DFT results

Task: estimate the r²SCAN+rVV10 and r²SCAN result for GeHgTe4Tl2 (space group I-42m).
Answer: elastic stiffness constant C11 38.3 GPa, elastic stiffness constant C12 21.5 GPa, elastic stiffness constant C13 18.0 GPa, elastic stiffness constant C33 58.7 GPa, elastic stiffness constant C44 13.2 GPa and elastic stiffness constant C66 13.9 GPa

Task: estimate the DFT (r2SCAN) result for Ag2AlF5 (space group Immm) (at 300 K).
Answer: cutoff frequency for 50% of the phonon heat transport in 100 nm grains 83 1/cm and cutoff frequency for 90% of the phonon heat transport in 100 nm grains 470 1/cm

Q: What does r²SCAN+rVV10 give for NaBaP (space group P-62m) (at 600 K)?
A: The frequency below which phonons contribute 50% of κL is 43 1/cm and the frequency below which phonons contribute 90% of κL is 133 1/cm.

Q: What does r²SCAN+rVV10 give for Br2PdSe6 (space group P-1) (at 600 kelvin)?
A: The lattice thermal conductivity κL in the a direction is 0.37 W/(m·K), the LTC along the b-axis is 0.65 W/(m·K) and the lattice thermal conductivity along the c axis is 0.72 W/(m·K).

Task: estimate the r²SCAN+SOC result for conduction electrons in ordered ZnGe0.5Si0.5As2 (space group I-4) (remark: The undoped crystal's own electrons and holes change the coefficient by 10 μV/K or more up to 10¹⁸ per cm³ at 900 K, and the second set's often at heavier doping and lower temperature too. Those values hang on the gap, and on giving electrons and holes the same relaxation time. r2SCAN usually makes a gap too narrow. HSE06 gives these bands a gap of 1.34 eV).
Answer: Seebeck coefficient at 900 K and a carrier concentration of 1e+18 cm⁻³ -535 μV/K, Seebeck coefficient at 900 K and a carrier concentration of 1e+19 cm⁻³ -358 μV/K, Seebeck coefficient at 900 K and a carrier concentration of 1e+20 cm⁻³ -194 μV/K and Seebeck coefficient at 900 K and a carrier concentration of 1e+21 cm⁻³ -95 μV/K

Task: estimate the r²SCAN and HSE06 result for KGdW2O8 (space group C2/c).
Answer: ωLO,max 945 1/cm

Q: What does DFT (r2SCAN) give for As4FeSi4 (space group P1) (remark: signs depend on the cell's orientation)?
A: The purely electronic Pockels coefficient r53 is -0.31 pm/V, the purely electronic Pockels coefficient r12 is 0.14 pm/V, the purely electronic Pockels coefficient r32 is 0.08 pm/V, the purely electronic Pockels coefficient r62 is -0.10 pm/V, the purely electronic Pockels coefficient r11 is 0.25 pm/V and the purely electronic Pockels coefficient r31 is -0.32 pm/V.

Q: What does r²SCAN+U give for Mn5O8 (space group C2/m) (at 600 kelvin)?
A: The frequency below which phonons contribute 50% of κL is 87 1/cm and the frequency below which phonons contribute 90% of κL is 272 1/cm.

Task: estimate the HSE06+SOC result for bulk Janus 3R-molybdenum sulfide selenide.
Answer: intrinsic electron or hole concentration at 900 K 4.3e+16 cm^-3

Task: estimate the DFT (r2SCAN) result for HoTaO4 (space group P2/c).
Answer: average energy of the polar longitudinal-optic modes 71 meV

Q: What does HSE06+SOC give for holes in cubic Y2O3 (space group Ia-3)?
A: The peak relaxation-time-normalized power factor at 300 K is 16 ×10¹⁰ W/(m K² s), the peak relaxation-time-normalized power factor at 600 K is 18 ×10¹⁰ W/(m K² s) and the peak relaxation-time-normalized power factor at 900 K is 19 ×10¹⁰ W/(m K² s).

Task: estimate the HSE06+SOC result for conduction electrons in ordered GaSb0.75As0.25 (space group P-43m).
Answer: Seebeck coefficient at 600 K and a carrier concentration of 1e+18 cm⁻³ -205 μV/K, Seebeck coefficient at 600 K and a carrier concentration of 1e+19 cm⁻³ -158 μV/K and Seebeck coefficient at 600 K and a carrier concentration of 1e+20 cm⁻³ -62 μV/K

Q: What does r²SCAN+SOC give for AgRhGeS4 (space group Imma) (remark: The undoped crystal's own electrons and holes change the coefficient by 10 μV/K or more up to 10¹⁹ per cm³ at 900 K, and the second set's often at heavier doping and lower temperature too. Those values hang on the gap, and on giving electrons and holes the same relaxation time. r2SCAN usually makes a gap too narrow. HSE06 gives these bands a gap of 1.52 eV)?
A: The intrinsic electron or hole concentration at 600 K is 7.8e+15 cm^-3 and the intrinsic electron or hole concentration at 900 K is 5e+17 cm^-3.

Task: estimate the HSE06+SOC result for hole carriers in 2H-zinc sulfide.
Answer: Seebeck coefficient at 600 K and a carrier concentration of 1e+21 cm⁻³ 114 μV/K

Task: estimate the DFT (r2SCAN) result for Cu3Nb2O8 (space group P-1) (at 300 kelvin).
Answer: cubic anharmonic force as a percentage of the harmonic force at classical thermal displacements 16, four-phonon share of heat-carrying phonon scattering in per cent 15 and percentage of κ_lat carried by phonon coherences 12

Q: What does DFT (r2SCAN) give for Ca3Na2O9Ta2 (space group R32)?
A: The peak electromechanical coupling k² of the shear thickness mode is 2.0 %, the maximum effective transverse piezoelectric coefficient e31,f is 0.46 C/m2 and the energy harvesting figure of merit in the optimum orientation is 2.0 GPa.